platinum gallium sulfide PtGaS (P2_1) by r2SCAN -> r2SCAN gap without the coupling 0.36 eV
cesium sodium tin phosphide Cs3Na2SnP3 (Cmce) by r2SCAN -> r2SCAN gap without the coupling 1.57 eV